Calculations on a V_Si center in PdSi (palladium monosilicide) (Pnma) with PBEsol + dilute-defect thermodynamics (remark: the same calculation in r2SCAN missed its lab check on diffusion in compounds) yield an effective defect formation energy E_f,eff from the local Arrhenius slope of concentration at 300 °C, stoichiometric compound of 0.95 eV, an effective formation energy at 300 °C with 0.2 at.% excess Pd of 0.14 eV and an effective formation energy at 300 °C with 0.2 at.% excess Si of 1.77 eV. Calculations on a V_Si center in RuSi (ruthenium monosilicide) (Pm-3m) with PBEsol + dilute-defect thermodynamics (remark: the same calculation in r2SCAN missed its lab check on diffusion in compounds) yield an effective defect formation energy E_f,eff from the local Arrhenius slope of concentration at 300 °C, stoichiometric compound of 0.84 eV, an effective formation energy at 300 °C with 0.2 at.% excess Ru of 0.00 eV and an effective formation energy at 300 °C with 0.2 at.% excess Si of 1.68 eV. With RPBE + dilute-defect thermodynamics, we obtain for a Ni_Al center in intermetallic Al3Ni (Pnma) (Wyckoff multiplicity 8, site symmetry 1) (remark: not checked against measurements) an effective defect formation energy E_f,eff from the local Arrhenius slope of concentration at 300 °C, stoichiometric compound of 0.97 eV, an effective formation energy at 300 °C with 0.2 at.% excess Al of 2.27 eV and an effective formation energy at 300 °C with 0.2 at.% excess Ni of 0.00 eV. With PBEsol + dilute-defect thermodynamics, we obtain for a Si_i center in HfSi2 (hafnium disilicide) (Cmcm) (non-split, open-site interstitial, lowest E_f of those found) (remark: not checked against measurements) an effective defect formation energy E_f,eff from the local Arrhenius slope of concentration at 300 °C, stoichiometric compound of 3.49 eV, an effective formation energy at 300 °C with 0.2 at.% excess Hf of 4.32 eV and an effective formation energy at 300 °C with 0.2 at.% excess Si of 3.08 eV.